DFT results

Calculations on Nb at the Mo(110)/β-Si3N4(0001) coincidence interface (1.05 nm² of interface per solute atom, surface cell ratio 15:2, relative rotation 19.5°, residual Si3N4 strain 3.6% / 1.5%) with r2SCAN meta-GGA (remark: this method missed its lab check; an idealized interface, with no sites tried inside the Si3N4; includes a transfer of charge that parted faces wouldn't have) yield a Rice-Wang change in the work of separation per solute atom (negative if embrittling) (solute on the Si3N4 fracture surface) of 0.53 eV and a change in the work of separation per area (solute on the Si3N4 fracture surface) of 0.08 J/m².
Calculations on an In atom (bonded to 6 O at 2.14 to 2.38 Å; 4.6 Å into the amorphous InGaZn4O7 from the interface) in a stack of amorphous HfO2 on amorphous InGaZn4O7 with r2SCAN ΔSCF on HSE06 geometries (remark: atoms' shifts narrowly missed their lab check; one small model of the interface) yield a core-level In 3d binding-energy shift (relative to the mean line inside the amorphous InGaZn4O7) of 0.05 eV.
With transition-state theory with Eckart tunneling on r2SCAN-D4//ωB97X-D3(BJ), we obtain for the gas-phase oxidative-addition pathway from Ru(CH2CHCHCH2)(CO)2 + HCl to RuH(CH2CHCHCH2)Cl(CO)2 (remark: the same calculation in ωB97M-V missed its lab check on rates; part of the path wasn't followed, so the barrier may be higher; overstated, as the saddle lies below the reactants; may be far slower at low pressure) a log10 of the rate constant in cm³ molecule⁻¹ s⁻¹ (100 °C, high-pressure limit) of -10.1, a log10 of the rate constant in cm³ molecule⁻¹ s⁻¹ (200 °C, high-pressure limit) of -10.8, a log10 of the rate constant in cm³ molecule⁻¹ s⁻¹ (300 °C, high-pressure limit) of -11.2 and a log10 of the rate constant in cm³ molecule⁻¹ s⁻¹ (400 °C, high-pressure limit) of -11.5.
With ωB97M-V/SMD//B3LYP-D4, we obtain for the aqueous cleavage of the Ge-Ge bond of Ge(GeH3)(OH)2-GeH3 (a cluster model of germanium) by HF2⁻ (3 further explicit waters, etchant at 1 mol/L, associative path) (remark: this method missed its lab check) an electronic energy of the reactant complex relative to the separated reactants of -42.2 kJ/mol, an electronic energy of the first transition state relative to the separated reactants (Ge-F forms) of -16.3 kJ/mol, an electronic energy of the intermediate relative to the separated reactants (adduct) of -26.1 kJ/mol, an electronic energy of the second transition state relative to the separated reactants (Ge-Ge breaks and H transfer) of 70.4 kJ/mol and an electronic energy of the product complex relative to the separated reactants of -59.4 kJ/mol.